Computed values

r2SCAN+rVV10 predicts that orthorhombic PtNbTa [Fmmm] (constrained to the TaNbCo lattice) has a calculated E$_{gap}$ of 0.00 eV. HLE16 gives tetragonal GaLi$_2$NaI$_4$ [I4/mmm] an electron band mass of 0.39 m_0. r2SCAN meta-GGA gives trigonal InAl$_5$As$_6$ [P-31m] (ε_[1-100] = -3%, uniaxial) a mean atomic volume of 18.8 A^3/atom. DFT (PBEsol) predicts that trigonal Nb$_3$TiC$_2$P$_2$ [P3m1] has an E$_{form}$ of -0.98 eV per atom. r2SCAN+SOC predicts that rhombohedral ZnRb$_4$P$_2$ [R-3m] has a mean atomic volume of 38.4 A^3/atom. WC gives monoclinic PbSiO$_4$ [P2/c] (constrained to the SnSiO$_4$ lattice) a calculated minimum direct band gap of 1.355 eV. DFT (PBEsol) gives orthorhombic NiRhSr [Imma] a mean atomic volume of 17.2 A^3/atom. rVV10 gives 2H-tungsten ditelluride (+2.4% isotropic strain within the (0001) plane) (remark: without LO-TO splitting) a highest phonon wavenumber at q = 0 (without LO–TO splitting) of 225 1/cm. r2SCAN meta-GGA predicts that MgCu2Se2 [P-3m1] (remark: without LO-TO splitting) has a highest phonon wavenumber at q = 0 (without LO–TO splitting) of 240 1/cm. r2SCAN+D3(BJ) gives trigonal ZrHfSe$_2$Te$_2$ [P-3m1] (-0.5% isotropic strain within the (0001) plane) an a of 3.826 Å, a lattice constant c of 13.11 Å, a density of 6.826 g/cm3, an average nearest-neighbor distance ⟨d$_{NN}$⟩ of 2.781 Å, a shortest center-to-vertex distance in the Hf coordination polyhedron of 2.685 Å and a longest Hf bond length in the first coordination shell of 2.685 Å. r2SCAN meta-GGA predicts that ZrTiPt2Cu2In2 [P-4m2] has a density of 11.12 g/cm3, an average nearest-neighbor distance ⟨d$_{NN}$⟩ of 2.741 Å, an a of 4.522 Å, a lattice constant c of 6.471 Å and an average Pt-site bond length (14 nearest neighbors) of 2.965 Å. DFT (PBEsol) predicts that defect chalcopyrite Al$_2$CdTe$_4$ (remark: without LO-TO splitting) has a highest phonon wavenumber at q = 0 (without LO–TO splitting) of 327 1/cm.